Computed values

Formula  Case  Method  Remark  Result
hydroxylated (0001) surface of α-Al2O3 with a bridging OH density of 15.3 nm⁻²  F atom (in F4P; bonded to P; F-P 1.55 Å; one of 2 alike) of reacted PF5 (split into F4HOP (with OH from the slab, with no bond to the surface) and F (on Al)), coverage 0.73 per nm²  PBEsol ΔSCF on r²SCAN+rVV10 geometries  its lab check passed, but had no case like this; other products may be lower  core-level F 1s binding energy (from the vacuum level of the adsorbate-free surface, calibrated to one measured line) 692.57 eV
bare Mo(110) slab  F atom (in F4W; bonded to W, and to Mo of the surface; one of 3 alike) of the adsorbed product of the step WF5* → WF4* + F* (earlier: WF6 dissociates at its bond to F), coverage 0.89 per nm²  PBEsol ΔSCF on r²SCAN+rVV10 geometries  its lab check passed, but had no case like this; the product may have lower forms  core-level F 1s binding energy (from the Fermi level, calibrated to one measured line) 684.91 eV
bare Si(100), with buckled dimers (p(2×2))  F atom (bonded to S; one of 4 alike) of intact adsorbed SF4, coverage 0.85 per nm²  PBEsol ΔSCF on r²SCAN+rVV10 geometries  its lab check passed, but had no case like this; at best metastable, as a reacted form is lower  core-level F 1s binding energy (from the vacuum level of the adsorbate-free surface, calibrated to one measured line) 689.67 eV
hydroxylated monoclinic HfO2(-111), with 2.3 terminal OH and 2.3 bridging OH per nm²  F atom (bonded to Si; one of 2 alike) of intact adsorbed SiF4, coverage 0.76 per nm²  r²SCAN ΔSCF on r²SCAN+rVV10 geometries  its lab check passed, but had no case like this  core-level F 1s binding energy (from the vacuum level of the adsorbate-free surface, calibrated to one measured line) 690.53 eV
bare (100) face of TiN  F atom (bonded to Ti of the surface; one of 2 alike) of reacted XeF2 (split into Xe (on Ti) and 2 × F (on Ti)), coverage 0.86 per nm²  PBEsol ΔSCF on r²SCAN+rVV10 geometries  its lab check passed, but had no case like this; other products may be lower  core-level F 1s binding energy (from the Fermi level, calibrated to one measured line) 683.95 eV
β-Si3N4(0001) surface with 6.0 NH2 and 6.0 NH groups per nm²  F atom (bonded to Ta; accepting an H bond from N; one of 5 alike) of intact adsorbed TaF5, coverage 0.67 per nm²  HSE06 ΔSCF on r²SCAN+rVV10 geometries  its lab check passed, but had no case like this  core-level F 1s binding energy (from the vacuum level of the adsorbate-free surface, calibrated to one measured line) 689.62 eV
4H-SiC(0001), with one H on each top Si atom  F atom (in HF, which has no bond to the surface; bonded to H; donating an H bond to F) of reacted XeF2 (split into Xe (with no bond to the surface), HF (with H from the slab, with no bond to the surface) and F (on Si)), coverage 1.02 per nm²  r²SCAN ΔSCF on r²SCAN+rVV10 geometries  its lab check passed, but had no case like this; other products may be lower  core-level F 1s binding energy (from the vacuum level of the adsorbate-free surface, calibrated to one measured line) 691.45 eV
dehydrated a-SiO2 surface carrying free OH groups (1.4 per nm²) alongside strained, exposed Si atoms  F atom (bonded to Si of the surface; one of 2 alike) of reacted HfF4 (split into F2Hf (on O) and 2 × F (on Si)), coverage 0.69 per nm²  r²SCAN ΔSCF on r²SCAN+rVV10 geometries  its lab check passed, but had no case like this; one small patch, and a learned potential made the glass; the surface is metastable, as it has a lower form; other products may be lower  core-level F 1s binding energy (from the vacuum level of the adsorbate-free surface, calibrated to one measured line) 692.37 eV
bare Ru(0001)  F atom (bonded to 3 Ru of the surface; one of 3 alike) of reacted ClF3 (split into Cl (on Ru) and 3 × F (on Ru)), coverage 0.99 per nm²  r²SCAN ΔSCF on r²SCAN+rVV10 geometries  its lab check passed, but had no case like this; other products may be lower  core-level F 1s binding energy (from the Fermi level, calibrated to one measured line) 683.18 eV
bare Co(0001) slab  F atom (bonded to 3 Co of the surface) of reacted MoF6 (split into F5Mo (on Co) and F (on Co)), coverage 1.19 per nm²  PBEsol ΔSCF on r²SCAN+rVV10 geometries  its lab check passed, but had no case like this; other products may be lower  core-level F 1s binding energy (from the Fermi level, calibrated to one measured line) 683.72 eV
Ir(111) with a quarter monolayer of O adsorbed at fcc hollows in a (2×2) pattern  F atom (in a molecule with no bond to the surface; bonded to Cl; F-Cl 1.66 Å) of intact adsorbed ClF3, coverage 0.98 per nm²  RPBE ΔSCF on r²SCAN+rVV10 geometries  its lab check passed, but had no case like this; partly dissociated, with a bond stretched by over 18%; at best metastable, as a reacted form is lower; a charge-transfer final state, so the main line may lie higher  core-level F 1s binding energy (from the Fermi level, calibrated to one measured line) 683.84 eV
bare W(110) slab  F atom (in F5Mo; bonded to Mo, and to W of the surface; one of 4 alike) of the adsorbed product of the step MoF6 → MoF5* + F*, coverage 0.88 per nm²  PBEsol ΔSCF on r²SCAN+rVV10 geometries  its lab check passed, but had no case like this; the product may have lower forms  core-level F 1s binding energy (from the Fermi level, calibrated to one measured line) 684.24 eV
clean NiSi(010) (Pnma setting, b the shortest axis)  F atom (bonded to Si of the surface; one of 3 alike) of reacted ClF3 (split into Cl (on Si) and 3 × F (on Si)), coverage 0.89 per nm²  RPBE ΔSCF on r²SCAN+rVV10 geometries  its lab check passed, but had no case like this; the thin slab distorts; the surface is metastable, as it has a lower form; other products may be lower  core-level F 1s binding energy (from the Fermi level, calibrated to one measured line) 684.79 eV
gaseous sulfur tetrafluoride (SF4)  F atom (bonded to S; F-S 1.66 Å; one of 2 alike), isolated molecule  PBEsol ΔSCF on r²SCAN+rVV10 geometries  -  core-level F 1s binding energy (from the vacuum level, calibrated to one measured line) 692.81 eV; core-level F 1s binding-energy shift (relative to F bonded to H in gaseous HF) -1.50 eV
bare amorphous InGaZnO4  F atom (bonded to Mo; one of 4 alike) of intact adsorbed MoF6, coverage 0.86 per nm²  PBEsol ΔSCF on r²SCAN+rVV10 geometries  its lab check passed, but had no case like this; one small patch, and a learned potential made the glass; partly dissociated, with a bond stretched by over 18%; a bond of the surface opens; less sure, as electrons probably drifted into a level that the hole pulls down  core-level F 1s binding energy (from the vacuum level of the adsorbate-free surface, calibrated to one measured line) 690.96 eV
gaseous octafluorocyclobutane (C4F8)  F atom (bonded to C; one of 8 alike), isolated molecule  RPBE ΔSCF on r²SCAN+rVV10 geometries  -  core-level F 1s binding energy (from the vacuum level, calibrated to one measured line) 694.49 eV; core-level F 1s binding-energy shift (relative to F bonded to H in gaseous HF) 0.18 eV